r2SCAN gives a (001) film of Pt6Ni2Al (about 8 Å thick (on the ordered crystal's own axes)) a net magnetic moment μ of 0.28 μB per atom.